| Compound | Case | Functional | Smallest adsorbate–inhibitor H–H separation [Å] | Height of the precursor's Ru relative to the undisturbed layer's topmost non-H atom [Å] | net Bader charge of the adsorbed molecule [e] |
|---|---|---|---|---|---|
| clean tungsten (110) surface | bis(ethylcyclopentadienyl)ruthenium adsorbed on a full inhibitor layer of aniline (bound by aniline → C6H6N* + ½ H2; 2.7 per nm²), simulation cell cross-section 1.48 nm² | r2SCAN+rVV10 | 1.99 | 1.4 | -0.01 |